First-principles data

crystal	symmetry	system	method	remark	result
amorphous indium gallium oxide with an atomic In:Ga ratio of 1:2	-	O atom (bonded to 2 In and 1 Ga at 1.85 to 2.35 Å), defect-free, quenched sample 8	r²SCAN with semicore states	such values missed their lab check; a learned potential made the glass	¹⁷O quadrupolar coupling constant C_Q 5.52 MHz
aqueous-phase ligand exchange between [WO2(C2HO4)(C2H2O4)(OH)(H2O)] and C2H2O4 yielding [WO2(C2HO4)2(C2H2O4)(H2O)] + H2O	-	ligand, in any protonation state: oxalate	PBE0-D3(BJ)/SMD//B3LYP-D4 with no outer waters	not checked against measurements, and ωB97M-V/SMD's mean absolute error on binding constants is 9.3 log units	base-10 logarithm of the equilibrium constant at 25 °C -3.9
bare tetragonal SrTiO3(001), TiO2-ended	-	ordered monolayer of the carboxylic acid C11H5F17O2 (R-COOH → RCOO* + H*, R = 1H,1H,2H,2H-perfluorodecyl, H* on a surface anion), 1.65 molecules per nm², 1 per cell	r²SCAN+rVV10 on rev-vdW-DF2 geometries	this kind of calculation missed its lab check; such changes were mostly too negative	change in work function after coating, taken as the vacuum-level step with band bending neglected -0.63 eV
Rh	Fm-3m	randomly placed Pd atoms on Rh sites, 5.8 per 100 lattice sites, atoms at rest, averaged over directions	r²SCAN + Kubo-Greenwood on PBEsol geometries	-	ρ_res 4.0 μΩ-cm; ρ_res/c (c = defect concentration) 0.69 μΩ cm per % of sites
W2C	P-31m	dissolved In, rich limits set by the pure elements or spontaneous vacancies, ignoring other compounds	r2SCAN	not checked against measurements	activation energy for interstitial diffusion at equilibrium under W-rich conditions, referenced to the most stable site 6.20 eV; activation energy for interstitial diffusion at equilibrium under C-rich conditions, referenced to the most stable site 6.24 eV
bare rutile-phase SnO2 (110) substrate	-	O atom (in C5H7O2; bonded to C, and to Sn of the surface; one of 2 alike) of reacted acetylacetone (enol) (split into C5H7O2 (on Sn) and H (on O)), coverage 0.78 per nm²	r²SCAN ΔSCF on r²SCAN+rVV10 geometries	not checked against measurements; other products may be lower	O 1s binding energy shift relative to O bonded to C in gas-phase acetylacetone 0.52 eV; initial-state part of the O 1s shift (relative to O bonded to C in gaseous Hacac) 1.85 eV; final-state part of the O 1s core-level shift relative to O bonded to C in gas-phase Hacac -1.33 eV
dissociation of adsorbed N2O into adsorbed N2 and O on Mo(110) with 1.7 preadsorbed ethylbenzene molecules per nm²	-	1.75 nm² cell, PhEt: ethylbenzene	RPBE//rev-vdW-DF2	it may split as it lands; the layer rearranges into a higher form than its reference, and a lower one may exist; the search may have missed a lower arrangement of the layer; no saddle was found on the path	barrier along the proposed path, relative to the adsorbed reactant 0.17 eV
bare Ir(100) following chlorine adsorption, 0.9 × 10¹⁴ cm⁻² Cl added	-	1.18 nm² cell	r²SCAN+rVV10	this method missed its lab check on level shifts	WF 5.66 eV; change in work function from the unmodified surface -0.08 eV
silicon dangling bond back-bonded to three O atoms with an H atom added, near the interface of SiO2 on silicon(110) (model 2)	-	3.5 Å into the amorphous SiO2 from interface 1	HSE06	one site in one model; a lower structure may be missing; this method missed its lab check	reaction energy ΔE for passivation with a reservoir of H2 molecules (Fermi level in the middle of the silicon band gap, negative when exothermic) -1.70 eV
amorphous indium gallium zinc oxide with an atomic ratio of In:Ga:Zn = 2:1:2	-	O atom (bonded to 1 In, 1 Ga and 2 Zn; 3.71 Å from the defect) at an O vacancy holding one H (charge +1; as H on metal; the missing O was bonded to 2 In and 1 Zn; nearest metals In at 2.0 Å, Zn at 2.1 Å, In at 2.1 Å, Zn at 2.9 Å and Ga at 3.6 Å)	HSE06 on r²SCAN geometries	such values missed their lab check; a learned potential made the glass	¹⁷O quadrupolar coupling constant C_Q -1.28 MHz
a free-standing (100) film of 6 cation layers cut from β (C2/m) Ga2O3	-	indexed on a 12.2 × 3.0 × 5.8 Å cell, 2×1 cell, bare, doped with 1 Sn for Ga and 1 N for O per 35 Å² cell, dopants in the outermost cation layer	r²SCAN on r²SCAN+rVV10 geometries	the same calculation in r2SCAN+rVV10 missed its lab check	segregation energy from the film's middle (negative if favorable) 0.085 eV per Sn
pristine monoclinic ZrO2(-111)	-	surface Zr atom (bonded to 6 O, and to C of the adsorbate; 0.8 Å below the adsorbate-free surface's top heavy atom) beside intact adsorbed AlEt3, coverage 0.75 per nm²	r²SCAN ΔSCF on r²SCAN+rVV10 geometries	its lab check passed, but had no case like this; its calibration, in a metal, may not carry over; less sure for a transition metal in a compound	EB(Zr 3d5/2) (adsorbate-free surface E_vac = 0, calibrated to one experimental line) 186.73 eV
CH4 on the unpassivated, W-terminated (0001) surface of WC	-	coverage 1.14 per nm², intact	r²SCAN+rVV10	-	Q_Bader(adsorbate), net -0.03 e; adsorption-induced work function change -0.24 eV
amorphous gallium zinc oxide with an atomic Ga:Zn ratio of 5:1	-	Ga atom (bonded to 5 O; to 4 O without the defect; 2.47 Å from the defect) at an O vacancy (charge +2; the missing O was bonded to 2 Ga and 1 Zn; nearest metals Ga at 2.1 Å, Ga at 2.5 Å, Zn at 2.6 Å, Ga at 2.9 Å and Ga at 3.3 Å)	HSE06 on r²SCAN geometries	such values missed their lab check; a learned potential made the glass; includes a lasting rearrangement of the glass	⁷¹Ga quadrupole coupling C_Q (eQV_zz/h) 9.5 MHz
the reaction SiH4* → SiH3* + H* on Si-terminated tetragonal MoSi2(112) precovered with 16.9 F per nm²	-	1.24 nm² cell	RPBE//rev-vdW-DF2	the layer has a lower arrangement that the search missed; the surface itself rearranges; the layer rearranges into a higher form than its reference, and a lower one may exist; may include a further rebuilding of the surface	apparent activation energy relative to the gas-phase reactant 2.49 eV; ΔΔE_TS (covered − clean, each vs. gas phase) 1.79 eV
bixbyite In2O3	Ia-3, No. 206	Rh_In defect, on the In site with 6 O neighbours at a mean 2.18 Å, net spin 2 μB at charge +2 and 1 μB at charge +1	DD-r²SCAN + one-dimensional multiphonon theory with HSE06 coupling	the carrier changes its orbital on the way; the host also self-traps holes; from an extrapolated curve; the repulsion is overstated; such values missed their lab check badly, and real capture can be far faster	direct multiphonon hole capture cross-section at room temperature, charge state +1 2.6e-21 cm²
amorphous indium gallium zinc oxide with an atomic ratio of In:Ga:Zn = 5:1:6	-	O atom (bonded to 1 In and 3 Zn at 1.87 to 2.27 Å), defect-free, quenched sample 5	r²SCAN with semicore states	such values missed their lab check; a learned potential made the glass	¹⁷O quadrupolar coupling constant C_Q 2.53 MHz
amorphous In-Ga-Zn oxide (In:Ga:Zn = 3:2:1)	-	In atom (with a share of the trapped electrons; neighbours O at 2.10, 2.16, 2.25 and 2.35 Å; nearest metal In at 2.94 Å; 1.9 Å from the defect) at an O vacancy with one H 2.4 Å away (charge -1; as H on metal; the missing O was bonded to 1 In, 1 Ga and 2 Zn; the metals nearest to the vacant site are In at 1.7 Å, In at 1.9 Å, Ga at 2.5 Å, In at 2.5 Å and In at 3.4 Å)	r2SCAN	such values missed their lab check, which had only other elements; a learned potential made the glass; it may ionize in a larger cell; metals trap two of the electrons, and in HSE06 such forms are almost never as stable as charge +1; the sign means little, as η is near 1	¹¹⁵In quadrupole coupling C_Q (eQV_zz/h) -215 MHz; EFG tensor asymmetry 0.90
monoclinic HfO2	-	Si_Hf–Al_Hf center, charge 0, spin 1/2, about C1 symmetry, nucleus: Si with 4 O at 1.64 to 1.66 Å, part of the defect, 2.87 Å from the atom with the most spin	PBEsol on HSE06 geometries	a lower, rearranged state exists	site spin magnetisation (Voronoi-cell integration) -0.003 electrons
amorphous indium gallium zinc oxide with an atomic ratio of In:Ga:Zn = 2:1:3	-	O atom (neighbours Ga at 1.86 Å (which has 4 O), Zn at 1.89 Å (4 O), Zn at 2.02 Å (4 O); 3.76 Å from the defect) at an O vacancy holding one H (charge -1; as H on metal; the missing O was bonded to 2 In and 1 Ga; nearest metals Ga at 2.0 Å, In at 2.4 Å, In at 2.4 Å, Zn at 3.1 Å and Ga at 3.1 Å)	r²SCAN ΔSCF	not checked against measurements; a learned potential made the glass; it may ionize in a larger cell; metals trap two of the electrons, and in HSE06 such forms are almost never as stable as charge +1; includes a lasting rearrangement of the glass; without the cell's charged background, about 0.2 eV higher per unit of positive charge	O 1s core-level binding energy shift relative to the O average in the defect-free film -0.09 eV
SiO2	-	Si primary knock-on atom (PKA), α-quartz structure, bonded to 4 O, 180-atom cell at 0 K, kicked about 3° off [0001], 42° from pointing at a bonded neighbour, on a line that passes 0.9 Å from the O atom 4.3 Å ahead	r²SCAN molecular dynamics	this method missed its lab check in oxides; a lower window of damage may have been missed	TDE for any surviving defect 44.8 eV; TDE for Frenkel pair production (PKA or any other atom) 44.8 eV
rhombohedral BaTiO3	R3m, No. 160	Ru_i defect, with the pure elements as reservoirs	rev-vdW-DF2 with HSE06 band edges	a lower state may be missing; not checked against measurements	defect formation energy at mid-gap 4.94 eV; defect charge state q (EF at midgap) 3 e
CH adlayer on Al-terminated D0_23 ZrAl3(110)	-	1.47 nm² cell	rev-vdW-DF2	-	WF at 0.7 per nm² 4.21 eV; Δq_Bader per adsorbate (mean, negative for electron gain) at 0.7 nm⁻² -1.95 e; WF at 4.1 per nm² 4.19 eV; WF at 6.1 per nm² 4.05 eV; WF at 8.2 per nm² 3.96 eV
clean Si0.25Ge0.75(001)(2×1)	-	band of the antisymmetric C-H stretch of CH3 bonded to Si (2 modes per cell) at the reacting site after the step SiH3CH3(g) → SiH2CH3* + H* (at the two atoms of one dimer (bare Si and bare Si)), 2.5 nm² cell	r²SCAN+rVV10	the product may have lower forms	intensity-weighted ⟨ν̃_harm⟩ 3099 cm-1; anharmonic frequency (Morse estimate) 2971 cm-1; harmonic wavenumber with deuterium substituted for hydrogen 2293 cm-1
Ge- and Ce-codoped o-ZrO2 (Pca2₁), Ge at 3.12% and Ce at 3.12% of the cation sublattice	-	stress-free, one quasi-random Zr30GeCeO64 cell, uniform polarization reversal with the polar and spacer layers swapping roles	r²SCAN+rVV10	not checked against measurements	ΔEsw (switching barrier) 23.4 meV per formula unit; end-point energy difference of the switching path (final minus initial) at fixed dopant arrangement 1.5 meV per formula unit; c-axis spontaneous polarization, half the polarization change on switching 47.6 μC/cm²
amorphous In-Ga-Zn oxide (In:Ga:Zn = 10:1:1)	-	O atom (bonded to 3 In and 1 Ga at 2.01 to 2.38 Å), defect-free, quenched sample 7	r²SCAN with semicore states	such values missed their lab check; a learned potential made the glass	¹⁷O quadrupolar coupling constant C_Q -2.70 MHz
(110) surface of GaAs with one OH group bonded to each outermost gallium and one hydrogen atom to each outermost arsenic	-	band of the O-H stretch of OH bonded to Ga (the higher in wavenumber of 2 such; one mode per cell) at the reacting site after the step O-H* + SiMe3(NMe2) → O-SiMe3* + HNMe2, 1.4 nm² cell	PBEsol	not checked against measurements; the product may have lower forms; rough, from few k-points	in-plane IR intensity per cell (x + y) 34 km/mol
aqueous cleavage of the Si-O bond of Si(OSiH3)2(O⁻)-OSiH3 (a cluster model of SiO2 in an alkali) by water	-	3 further explicit waters, in pure water, associative path	r²SCAN-D4/SMD//B3LYP-D4	this method missed its lab check	activation free energy at 25 °C (largest rise from the reactants or any earlier minimum) 69.1 kJ mol⁻¹; log10 of the pseudo-first-order Eyring rate constant per bond in s⁻¹ at 25 °C in pure water 0.7
the aqueous oxidation of the Si-Ge bond of Si(GeH3)(OH)F-GeH3 (a cluster model of SiGe) by H2O2	-	3 further explicit waters, etchant at 1 mol/L, multistep oxidation	LC-ωPBE-D3(BJ)/SMD//B3LYP-D4	this method missed its lab check	Gibbs free energy of the reactant complex relative to the separated reactants at 25 °C 22.0 kJ mol⁻¹; G_rel of the intermediate (adduct, 25 °C, separated reactants as reference) 58.4 kJ mol⁻¹; TS2 free energy at 25 °C referenced to infinitely separated reactants (Ge-O bond making, Si-Ge and O-O bond breaking, H transfer) 104.2 kJ mol⁻¹; Gibbs energy ΔG of the post-reactive complex relative to the reactants at infinite separation (25 °C) -448.5 kJ mol⁻¹
near-interface hydrogen interstitial in HfO2/SiO2/strained Si0.75Ge0.25(001) (lattice-matched in plane to Si)	-	1.3 Å into the amorphous SiO2 from interface 1, the upper (001) face of Si0.75Ge0.25 against SiO2, bonded to 1 Si at charge +1, bonded to 1 Si at charge -1	HSE06	one site in one model; a metastable level; its rebonding leaves an atom further out short of a bond; not converged with the cell's size; this method missed its lab check	vertical CTL from q = 0 to q = +1 with respect to the Si0.75Ge0.25 VBM 0.09 eV; reorganization energy in the final charge state, q = 0 → +1 0.05 eV; total mass-weighted displacement, +1/0 2.0 amu^½ Å
near-interface O vacancy in GeO2/Ge(001)	-	2.1 Å into the amorphous GeO2 from interface 1, total charge 0, reaction: Ge-Ge + HF → Ge-F + H-Ge	RPBE + transition-state theory with a kT/h prefactor	one path at one site in one model; the reactants have a lower arrangement; not checked against measurements	lg(kf/s⁻¹), ZPE-corrected, at 125 °C -9.2; lg(kf/s⁻¹), ZPE-corrected, at 400 °C 0.1
oxygen-modified NiSi(010) (initially bare, 3.5 adsorbed O/nm², Pnma indexing with b as the smallest lattice constant)	-	reaction O(g) → O(surface), 1.13 nm² cell	r²SCAN+rVV10	not checked against measurements; a rebuilt layer, which a real surface needn't reach; the starting surface has a lower form	mean differential reaction energy over the range from zero to this coverage -6.71 eV